| compound | system | method | remark | decadic logarithm of the rate coefficient in s⁻¹ for reaction out of the adsorbed state at 250 °C |
|---|---|---|---|---|
| methylated amorphous SiO₂ as a model for SiOCH, with 2.8 Si–CH₃ nm⁻² and 1.4 OH nm⁻² | reaction AsH3 → AsH2* + H* (with the H going to the surface's O, opening one of the surface's Si-O bonds), 1.45 nm² supercell, gas pressure 10 Pa | transition-state theory on optB88-vdW//r2SCAN+rVV10 | r2SCAN+rVV10 missed its lab check on sticking probabilities; a lower path may exist; one patch of a glass that a learned potential made; the slab may have a lower form; with estimated vibrations | -14.7 |